| Crystal | Space group | Theory | Result |
|---|---|---|---|
| In2SiF6 | Fm-3m | DFT-LDA | G_VRH 4.91 GPa; Young's modulus (Voigt–Reuss–Hill average) 14.06 GPa; C44 4.37 GPa; transverse sound velocity vt of the polycrystalline aggregate 1.029 km s⁻¹; Debye temperature from elastic constants 141.9 K |
| CsCl-type AgSc | - | SevenNet-l3i5 (machine-learned potential) | G_VRH 19.21 GPa; Young's modulus (Voigt–Reuss–Hill average) 52.77 GPa; C11 83.94 GPa; C12 62.32 GPa; C44 28.21 GPa; Poisson's ratio from the Hill-averaged bulk and shear moduli 0.373 |
| Al6Se5S | Cm | PET-OMat-S+D3(BJ) (machine-learned potential) | G_VRH 16.80 GPa; Young's modulus (Voigt–Reuss–Hill average) 41.85 GPa; Poisson's ratio from the Hill-averaged bulk and shear moduli 0.245 |
| W2TeO9 | Cmmm | MACE-MPA-0 (machine-learned potential) | G_VRH 98.23 GPa; Young's modulus (Voigt–Reuss–Hill average) 241.5 GPa |
| intermetallic NiAl2 | Fm-3m | SevenNet-0 (machine-learned potential) | G_VRH 42.77 GPa; Young's modulus (Voigt–Reuss–Hill average) 115.3 GPa; C11 189.3 GPa; C12 95.39 GPa; C44 40.17 GPa; Poisson's ratio from the Hill-averaged bulk and shear moduli 0.348 |
| HfSiC2 | Pm | PET-MAD-S 1.6 (machine-learned potential) | G_VRH 92.72 GPa; Young's modulus (Voigt–Reuss–Hill average) 236.4 GPa; Poisson's ratio from the Hill-averaged bulk and shear moduli 0.275; isotropic aggregate VP 6.219 km s⁻¹; transverse sound velocity vt of the polycrystalline aggregate 3.466 km s⁻¹; Debye temperature from elastic constants 496.4 K |
| intermetallic Ni3Au2CuSn6 | P-3m1 | PET-OMat-S (machine-learned potential) | G_VRH 36.97 GPa; Young's modulus (Voigt–Reuss–Hill average) 97.82 GPa; C11 128.6 GPa; C12 74.10 GPa; C13 65.76 GPa; C33 163.4 GPa |
| InBi (indium monobismuthide) | F-43m | DFT-LDA | G_VRH 15.40 GPa; Young's modulus (Voigt–Reuss–Hill average) 40.92 GPa; relative energy vs. the P4/nmm polymorph 44.86 meV/atom; Poisson's ratio from the Hill-averaged bulk and shear moduli 0.329; isotropic aggregate VP 2.890 km s⁻¹; transverse sound velocity vt of the polycrystalline aggregate 1.459 km s⁻¹ |